{"compound": "loss of one H atom from adsorbed H2O to the Ru(0001) surface, leaving OH* and H*, at a CH2CHCHCH2 precoverage of 2.0 per nm²", "system": "supercell area of 1.02 nm²", "method": "r2SCAN+rVV10//rev-vdW-DF2", "remark": "the same calculation in rev-vdW-DF2 missed its lab check on clean surfaces' barriers", "intrinsic activation energy of the surface step, from the adsorbed reactant [eV]": 0.63, "reverse activation barrier from the separately adsorbed products [eV]": 1.30, "transition-state energy relative to that on the clean surface, both referenced to the gas phase [eV]": -0.03}
{"compound": "splitting of surface-bound SiI2 into surface-bound SiI and one iodine adatom on the molybdenum/silicon-terminated (110) face of tetragonal MoSi2", "method": "r2SCAN+rVV10//rev-vdW-DF2", "remark": "the same calculation in rev-vdW-DF2 missed its lab check; the saddle has no imaginary mode on a rigid slab", "intrinsic activation energy of the surface step, from the adsorbed reactant [eV]": 0.00, "energy of the activated complex relative to the reactant in the gas phase [eV]": -3.48}
{"compound": "cleavage of the ring–SiI2 bond in cyclo[C(CH3)(SiI2)CHCHCHCH]*, giving (MeCp)* and SiI2*, on the (021) face of ZrSi2 terminated by Si (axes c < a < b)", "method": "optB88-vdW//rev-vdW-DF2", "remark": "the same calculation in rev-vdW-DF2 missed its lab check", "intrinsic activation energy of the surface step, from the adsorbed reactant [eV]": 0.25}
{"compound": "reaction Mo((CH3)3CN)2Cl2* → Mo((CH3)3CN)Cl2* + (CH3)3CN* on Mo(110) precovered with 2.3 (CH3)3CN per nm²", "system": "supercell area of 1.75 nm²", "method": "r2SCAN+rVV10//rev-vdW-DF2", "remark": "the same calculation in rev-vdW-DF2 missed its lab check on clean surfaces' barriers; it may split as it lands; the barrier may be too high, as the path starts above the reactants' lowest state", "intrinsic activation energy of the surface step, from the adsorbed reactant [eV]": 1.55}
{"compound": "decomposition of surface-bound CH3CH2I to surface-bound C2H5 and I on Rh(111) with 6.0 coadsorbed Cl atoms per nm²", "system": "supercell area of 1.01 nm²", "method": "rev-vdW-DF2", "remark": "this method missed its lab check on clean surfaces' barriers", "intrinsic activation energy of the surface step, from the adsorbed reactant [eV]": 0.87, "reverse activation barrier from the separately adsorbed products [eV]": 1.61, "transition-state energy relative to that on the clean surface, both referenced to the gas phase [eV]": 0.80}
{"compound": "reaction Ir(cod)(Cp)* → Ir(cyclo[CCH2CH2CHCHCH2CH2CH])(Cp)* + H* on Ir(211) precovered with 7.7 NH per nm²", "system": "1.82 nm² cell, cod: 1,5-cyclooctadiene", "method": "r2SCAN+rVV10//rev-vdW-DF2", "remark": "the same calculation in rev-vdW-DF2 missed its lab check on clean surfaces' barriers; an adsorbate's ring lies on the surface, and has nearly left its metal", "intrinsic activation energy of the surface step, from the adsorbed reactant [eV]": 1.29}
{"compound": "SiH3CH3* dissociation into SiH2CH3* and H* on the Si-terminated (112) surface of tetragonal WSi2 with 6.4 preadsorbed Br atoms per nm²", "system": "supercell area of 1.24 nm²", "method": "r2SCAN+rVV10//rev-vdW-DF2", "remark": "the same calculation in rev-vdW-DF2 missed its lab check on clean surfaces' barriers; the surface itself rearranges; the layer has a lower arrangement that the search missed", "intrinsic activation energy of the surface step, from the adsorbed reactant [eV]": 0.71}
{"compound": "the reaction CH2CHCCH* → CHCHCCH* + H* on Al-terminated NiAl(100)", "method": "rev-vdW-DF2", "remark": "this method missed its lab check", "intrinsic activation energy of the surface step, from the adsorbed reactant [eV]": 1.17, "energy of the activated complex relative to the reactant in the gas phase [eV]": -2.65}
{"compound": "the reaction RuO2* → RuO* + O* on Al/Ru-terminated RuAl(110)", "method": "rev-vdW-DF2", "remark": "this method missed its lab check", "intrinsic activation energy of the surface step, from the adsorbed reactant [eV]": 0.32, "energy of the activated complex relative to the reactant in the gas phase [eV]": -4.96}
{"compound": "step OH* → H* + O* on the Si-terminated Mo3Si(110) surface with a Si precoverage of 17.7 nm⁻²", "system": "supercell area of 1.35 nm²", "method": "optB88-vdW//rev-vdW-DF2", "remark": "the same calculation in rev-vdW-DF2 missed its lab check on clean surfaces' barriers; the search may have missed a lower arrangement of the layer; the barrier may be too low, as DFT didn't follow the whole path", "intrinsic activation energy of the surface step, from the adsorbed reactant [eV]": 0.82, "transition-state energy relative to that on the clean surface, both referenced to the gas phase [eV]": -0.54}
{"compound": "the reaction Hf(HBr)(NH2)Br2* → Hf(NH2)Br2* + HBr* on Hf/N-terminated HfN(100)", "method": "optB88-vdW//rev-vdW-DF2", "remark": "the same calculation in rev-vdW-DF2 missed its lab check; a structure isn't fully relaxed; a bond is so stretched that an adsorbate may be little more than its pieces; freeing the products takes more than this barrier; the barrier may be far too high, as the path may not begin at the reactant's lowest pose; only an estimate, as no saddle converged; a reactant or product has no intact minimum", "intrinsic activation energy of the surface step, from the adsorbed reactant [eV]": 0.43}
{"compound": "CH3CH2CH(ads) → CH3CH2C(ads) + H(ads) on HfSi(210) (Si termination, b < c < a setting)", "method": "rev-vdW-DF2", "remark": "this method missed its lab check", "intrinsic activation energy of the surface step, from the adsorbed reactant [eV]": 1.06}
{"compound": "reaction Si2Cl6* → 2 SiCl3* on Ni/Si-terminated NiSi(111) precovered with 0.6 iPr-dad per nm²", "system": "1.54 nm² cell, iPr-dad: 1,4-diisopropyl-1,4-diazabutadiene", "method": "RPBE//rev-vdW-DF2", "remark": "only an estimate, as no saddle converged; the reactant is unbound in this method, so this means little", "intrinsic activation energy of the surface step, from the adsorbed reactant [eV]": 0.99}
{"compound": "the reaction SiN(C(CH3)(NCH3))(CH3)* → Me-amd* + Si* on Co(0001)", "system": "Me-amd: N,N'-dimethylacetamidinate", "method": "rev-vdW-DF2", "remark": "this method missed its lab check", "intrinsic activation energy of the surface step, from the adsorbed reactant [eV]": 0.22}
{"compound": "CHCHCHCHCH* dissociation to CHCHCCHCH* + H* on the CoSi2(110) surface exposing both Co and Si", "method": "RPBE//rev-vdW-DF2", "intrinsic activation energy of the surface step, from the adsorbed reactant [eV]": 0.61}
{"compound": "Al(CH3)2I* → Al(CH3)2* + I*, Al/Cu-terminated η2-CuAl(001), axes b < c < a", "method": "RPBE//rev-vdW-DF2", "intrinsic activation energy of the surface step, from the adsorbed reactant [eV]": 0.39, "energy of the activated complex relative to the reactant in the gas phase [eV]": -0.38}
{"compound": "elementary step CHCHC* → CHC* + CH* on the Al-terminated D0₂₃-ZrAl3(110) slab", "method": "optB88-vdW//rev-vdW-DF2", "remark": "the same calculation in rev-vdW-DF2 missed its lab check", "intrinsic activation energy of the surface step, from the adsorbed reactant [eV]": 1.32}
{"compound": "TaI5* → TaI4* + I* on Cl-precovered, Si-terminated TaSi2(10-12) (7.9 Cl/nm²)", "system": "supercell area of 1.53 nm²", "method": "r2SCAN+rVV10//rev-vdW-DF2", "remark": "the same calculation in rev-vdW-DF2 missed its lab check on clean surfaces' barriers; the surface itself rearranges; the layer rearranges into a lower form than its reference; an adsorbed state may be short-lived; counts from the reactant's rearranged layer; the top may be too high, as its layer is in a higher form than the reactant's; may include a further rebuilding of the surface; only an estimate, as no saddle converged", "intrinsic activation energy of the surface step, from the adsorbed reactant [eV]": 0.93}
{"compound": "decomposition of surface-bound Pt(cyclo-CCHCHCHCH)(CH3)3 to adsorbed Pt(CH3)3 and adsorbed cyclo-CCHCHCHCH on platinum (111)", "method": "rev-vdW-DF2", "remark": "this method missed its lab check; an adsorbate's ring lies on the surface, and has nearly left its metal; a pose with a barely broken bond is lower; the saddle has no imaginary mode on a rigid slab", "intrinsic activation energy of the surface step, from the adsorbed reactant [eV]": 0.33}
{"compound": "the reaction SiHCl3* → SiHCl2* + Cl* on Si-terminated PtSi(011) (axes b < a < c) precovered with 15.8 Si per nm²", "system": "1.58 nm² cell", "method": "rev-vdW-DF2", "remark": "this method missed its lab check on clean surfaces' barriers; the search may have missed a lower arrangement of the layer; the saddle is mainly another motion than the bond's breaking", "intrinsic activation energy of the surface step, from the adsorbed reactant [eV]": 0.48, "energy of the activated complex relative to the reactant in the gas phase [eV]": 0.04}
{"compound": "reaction HCl* → Cl* + H* on Si-terminated NiSi2(111) precovered with 9.5 Cl per nm²", "system": "supercell area of 1.15 nm²", "method": "RPBE//rev-vdW-DF2", "remark": "the surface itself rearranges; the layer rearranges into a higher form than its reference, and a lower one may exist", "intrinsic activation energy of the surface step, from the adsorbed reactant [eV]": 1.94, "reverse activation barrier from the separately adsorbed products [eV]": 1.34, "energy of the activated complex relative to the reactant in the gas phase [eV]": 1.98, "transition-state energy relative to that on the clean surface, both referenced to the gas phase [eV]": 1.54}
{"compound": "reaction Cu(hfac)2* → Cu(CF3C(O)CC(CF3)O)(hfac)* + H* on Al-terminated θ-CuAl2(001) precovered with 1.6 CH3CH(CH2)CH3 per nm²", "system": "1.83 nm² cell, hfac: hexafluoroacetylacetonate", "method": "r2SCAN+rVV10//rev-vdW-DF2", "remark": "the same calculation in rev-vdW-DF2 missed its lab check on clean surfaces' barriers; the surface itself rearranges; an adsorbed state may be short-lived; it may split as it lands; the layer has a lower arrangement that the search missed; the layer rearranges into a lower form than its reference", "intrinsic activation energy of the surface step, from the adsorbed reactant [eV]": 2.69}
{"compound": "SiH2Cl2* dissociation to SiHCl2* and H* on the Co/Si-terminated CoSi(100) surface with 13.7 preadsorbed Si atoms per nm²", "system": "supercell area of 1.17 nm²", "method": "optB88-vdW//rev-vdW-DF2", "remark": "the same calculation in rev-vdW-DF2 missed its lab check on clean surfaces' barriers", "intrinsic activation energy of the surface step, from the adsorbed reactant [eV]": 0.53, "reverse activation barrier from the separately adsorbed products [eV]": 1.53, "energy of the activated complex relative to the reactant in the gas phase [eV]": 0.02}
{"compound": "the reaction TiCpCl3* → Ti(cyclo[CCHCHCHCH])Cl3* + H* on Al-terminated γ-TiAl(110) precovered with 7.3 CH3 per nm²", "system": "1.37 nm² cell", "method": "RPBE//rev-vdW-DF2", "remark": "the surface itself rearranges; may include the slab's own magnetism; the layer rearranges into a lower form than its reference; the barrier may be too high, as the path starts above the reactants' lowest state; counts from the reactant's rearranged layer; the top may be too high, as its layer is in a higher form than the reactant's; a lower path, on which other bonds change too, may exist; the reactant is unbound in this method, so this means little", "intrinsic activation energy of the surface step, from the adsorbed reactant [eV]": 3.37}
{"compound": "*NH3 → *NH2 + *H on Ni2Al3(10-11) (Al-terminated)", "method": "r2SCAN+rVV10//rev-vdW-DF2", "remark": "the same calculation in rev-vdW-DF2 missed its lab check", "intrinsic activation energy of the surface step, from the adsorbed reactant [eV]": 0.96, "energy of the activated complex relative to the reactant in the gas phase [eV]": -0.27}
{"compound": "IrCl(CO)3(ads) → Ir(CO)3(ads) + Cl(ads) on Si-terminated IrSi(011), axes b < a < c, at an Ir precoverage of 19.1 nm⁻²", "system": "supercell area of 1.57 nm²", "method": "r2SCAN+rVV10//rev-vdW-DF2", "remark": "the same calculation in rev-vdW-DF2 missed its lab check on clean surfaces' barriers; an adsorbed state may be short-lived; it may split as it lands; the top lies below the separated reactants or products", "intrinsic activation energy of the surface step, from the adsorbed reactant [eV]": -0.02}
{"compound": "IrF6* → IrF5* + F* on Al/Ir-terminated IrAl(110) with 2.9 preadsorbed CH3CH(CH2)CH3 per nm²", "system": "supercell area of 1.02 nm²", "method": "RPBE//rev-vdW-DF2", "intrinsic activation energy of the surface step, from the adsorbed reactant [eV]": 0.16}
{"compound": "reaction SiI2OCH(CH3)2* → CH3CH(CH3)O* + SiI2* on Si/Ti-terminated C54-TiSi2(131) (axes a < b < c)", "method": "optB88-vdW//rev-vdW-DF2", "remark": "the same calculation in rev-vdW-DF2 missed its lab check; further bonds break past the saddle", "intrinsic activation energy of the surface step, from the adsorbed reactant [eV]": 0.50}
{"compound": "*CH2CNHCH → *CH2CNHC + *H over Ni(111)", "method": "optB88-vdW//rev-vdW-DF2", "remark": "the same calculation in rev-vdW-DF2 missed its lab check", "intrinsic activation energy of the surface step, from the adsorbed reactant [eV]": 0.82}